Calculated properties

formula & theory & remark & log10 k$_{fwd}$ (s⁻¹ per site, unit coverages) at 200 °C & log10 k$_{fwd}$ (s⁻¹ per site, unit coverages) at 300 °C & log10 k$_{fwd}$ (s⁻¹ per site, unit coverages) at 400 °C & log10(k$_{rev}$/s⁻¹) at 300 °C, per site at unit coverages \\
\hline
conversion of adsorbed CH$_{3}$C(CH$_{3}$)O and adsorbed oxygen into adsorbed CH$_{3}$C(CH$_{2}$)O and adsorbed OH on Mo(110) & harmonic transition-state theory on rev-vdW-DF2 & this method missed its lab check on barriers & 0.2 & 2.4 & 3.9 & 6.4 \\